Within r2SCAN, a substitutional gallium impurity at the tin site (GaSn) in RbSn₂Cl₅ (I4/mcm) (dopant: Ga, 12.5%) is found to have a net spin magnetic moment per cell of 1.001 Bohr magnetons and a maximum local spin moment of 0.401 Bohr magnetons.